Simulation summary

In₅SnO₁₂H₆ in P1, #1; DFT (r2SCAN); bulk modulus 136 GPa
MoPt2-type CrNi2 in Immm, j: 0.88, double counting: fixed, bands: r2scan, kelvin: 600; r²SCAN+DMFT at 600 K with J = 0.88 eV and a fixed double counting; resistivity's change with a tenth of the assumed scattering rate 25 %; paramagnet's electronic thermal conductivity at 600 K by DMFT 18.9 W/(m K)
PtPdF₆ in R3̄, #148; hybrid DFT (HSE06); calculated least direct gap 3.53 eV
InTlCs₄Sb₄ in Pnma, #62; r²SCAN+rVV10; bulk modulus 15 GPa